Calculated properties

PBEsol run on monoclinic ZnGeN2 (P2_1/c, #14), (0 1 0) slab, 6.4 Å thick finished: ionization energy = 5.83 eV
PBE run on cubic PtSnSe (P2_13, #198), (0 0 1) slab, 12.7 Å thick finished: ionization energy = 5.06 eV
PBEsol run on beta-Si3N4 (P6_3/m, #176), (0001) slab, 5.9 Å thick finished: ionization energy = 6.18 eV
r2SCAN+D3(BJ) run on monoclinic ordered SnS0.5Se1.5 (P2_1/m, #11), 2D sheet, 2L finished: ionization energy = 6.29 eV